Simulation summary

RPBE predicts that an isolated Cu adatom on Co(0001) with 25% Cr in the top layer (remark: the added element's arrangement is assumed) has a d(ad–Co), shortest, most stable site of 2.43 Å, an adsorption height at the most stable site, measured from the clean surface's topmost atom of 1.75 Å, a net Bader charge at the lowest-energy adsorption site of -0.03 e and an adatom local spin magnetic moment, magnitude, by Hirshfeld analysis at the energetically most favorable site of 0.04 μB.